First-principles data

Cu2ZnSiTe2S2 [Fmm2] (temperature: 300) was studied in r²SCAN, where its maximum directional lattice thermal conductivity at 300 K from the Boltzmann transport equation with r2SCAN equals 5.56 W/m-K, its isotope-pure κph at T = 300 K, averaged over directions (BTE, r2SCAN) equals 4.90 W/m-K, its relative weight of four-phonon processes in the scattering of heat-conducting phonons at 300 K (r2SCAN Boltzmann transport) equals 16.1 %, its Λ50 at 300 K (phonon BTE, r2SCAN) equals 87.4 nm, its phononic thermal conductivity κph parallel to the crystallographic a axis at 300 K from the BTE at the r2SCAN level equals 4.86 W/m-K and its lattice thermal conductivity along the b axis at 300 K (BTE, r2SCAN) equals 5.56 W/m-K. A (001)-oriented surface of monoclinic S2N2 [P2_1/c, #14] was studied in r2SCAN+rVV10, where its surface energy σ equals 0.2 J m-2. tetragonal CdAg2SiTe4 [I-42m, #121] was studied in r²SCAN, where its density ρ equals 5.70 g/cm^3, its energy relative to competing phases equals 5 meV per atom and its cohesive energy (E_coh) equals 2.79 eV per atom. Within r²SCAN, Sr3NpO6 [R-3] (temperature: 300) (remark: without scattering by spins) is found to have a maximum directional lattice thermal conductivity at 300 K from the Boltzmann transport equation with r2SCAN of 6.39 W/m-K, an isotope-pure κph at T = 300 K, averaged over directions (BTE, r2SCAN) of 6.13 W/m-K, a phononic thermal conductivity κph parallel to the crystallographic a axis at 300 K from the BTE at the r2SCAN level of 6.39 W/m-K, a lattice thermal conductivity along the b axis at 300 K (BTE, r2SCAN) of 6.39 W/m-K and a κL along c at 300 K (r2SCAN-BTE) of 5.61 W/m-K. Within GGA-PBEsol, monoclinic Ga4CaO7 [C2/c, #15] (temperature: 300) is found to have a c-axis lattice thermal conductivity at 300 K (BTE, PBEsol) of 7.31 W/m-K. Within a model fitted to full electron-phonon transport (PBEsol, on bands fitted to HSE06's, with spin-orbit coupling), tetragonal InMg2AgTe4 [I-42m, #121] is found to have a maximum power factor S²σ with electrons as carriers of 7.2 μW/(cm K²). Within r²SCAN, orthorhombic Th5GeAs4 [Immm, #71] is found to have a density ρ of 9.28 g/cm^3, an energy relative to competing phases of 5 meV per atom, a cohesive energy (E_coh) of 5.98 eV per atom and a density of states at the Fermi energy of 0.61 per eV per atom. Within AMSET (on HSE06's bands), monoclinic InAs3Se6 [P2_1/m, #11] is found to have a photodiode electron mobility μn of 44.3 cm²/(V s) and a photodiode hole mobility μh of 15.3 cm²/(V s). Within r²SCAN, a (311)-oriented surface of monoclinic La5B2N6 [C2/m, #12] is found to have a work function φ of 1.6 eV. Pd5Al6 [P-3m1] was studied in r²SCAN, where its shear elastic modulus equals 58 GPa and its elastic modulus (E) equals 153 GPa. Within r2SCAN+rVV10, α-PtO2 [P6_3mc, #186] is found to have a phononic thermal conductivity κph parallel to the crystallographic a axis at 300 K from the BTE at the r2SCAN level of 443.13 W/m-K, a lattice thermal conductivity along the b axis at 300 K (BTE, r2SCAN) of 443.13 W/m-K, a κL along c at 300 K (r2SCAN-BTE) of 5.32 W/m-K, a Λ50 at 300 K (phonon BTE, r2SCAN) of 380.7 nm, an isotope-pure κph at T = 300 K, averaged over directions (BTE, r2SCAN) of 320.63 W/m-K and a relative weight of four-phonon processes in the scattering of heat-conducting phonons at 300 K (r2SCAN Boltzmann transport) of 6.1 %. Within r2SCANh, orthorhombic MoTiN2 [Pmmn, #59] is found to have a density ρ of 7.46 g/cm^3 and an energy relative to competing phases of 35 meV per atom. Within r²SCAN, orthorhombic CrPb3O6 [Cmc2_1, #36] is found to have a shear elastic modulus of 9 GPa and an elastic modulus (E) of 26 GPa. Within OFR2, orthorhombic SnGaPd4 [Pmn2_1, #31] is found to have a net magnetization of 0.0 Bohr magnetons per atom. A (31-1)-oriented surface of monoclinic Sb5Se [Cm, #8] was studied in r²SCAN (remark: perhaps lowered by a distortion), where its surface energy σ equals 0.2 J m-2. Within r²SCAN, a (113)-oriented surface of tetragonal In8PdSc2 [P4/mmm, #123] is found to have a work function φ of 4.2 eV.